MgAuP (P-62m); r²SCAN; electronic DOS in a window of about ±0.2 eV centered on the Fermi energy 0.109 states/eV per atom
chromium vanadium carbide (CrV2C2) (P4/mbm); PBE; a-axis lattice constant 5.566 angstrom; c lattice constant 2.925 angstrom